| Crystal | Space group | Theory | G [GPa] | E-modulus [GPa] |
|---|---|---|---|---|
| tetragonal K2Nd2Sb2O | I4/mmm, tetragonal | PBEsol | 20 | 49 |